Calculated properties

We ran r2SCAN meta-GGA on the nickel titanium nitride NiTi4N3 [P63/mmc] and found that its volume is 11 Å³/atom.